Within r2SCAN+rVV10 on rescaled rev-vdW-DF2 geometries, the W_Si defect 0.3 Å beneath the Ni/Si-terminated (111) surface of NiSi (W relaxes to an off-site position, axes chosen so that b < a < c) (remark: the same calculation in rev-vdW-DF2 missed its lab check on pure metals) is found to have a substitution energy of W for Si relative to bulk W and bulk Si of 2.72 eV and a segregation energy relative to the equivalent site 4.9 Å below the surface (negative if this site is favored) of -0.42 eV.